Formula, Theory, Remark, Harmonic free energy of adsorption at 10 Pa (200 °C) [eV], Harmonic free energy of adsorption at 10 Pa (300 °C) [eV], Harmonic free energy of adsorption at 10 Pa (400 °C) [eV]
AlCl3 adsorbate on Al/Cu-terminated η2-CuAl(001) slab (axes b < c < a), r²SCAN+rVV10//rev-vdW-DF2, the same calculation in rev-vdW-DF2 missed its lab check on binding energies, -1.12, -0.87, -0.62
AlBr2I adsorbed on Al-terminated D023-ZrAl3(110), RPBE//rev-vdW-DF2, the same calculation in rev-vdW-DF2 missed its lab check on binding energies, -0.16, 0.11, 0.37
CH3F adsorbed on Al/Ru-terminated RuAl(110), optB88-vdW//rev-vdW-DF2, the same calculation in rev-vdW-DF2 missed its lab check on binding energies, 0.71, 0.90, 1.10
CpH on Al-terminated Ni2Al3(10-11), RPBE//rev-vdW-DF2, the same calculation in rev-vdW-DF2 missed its lab check on binding energies, 0.34, 0.62, 0.89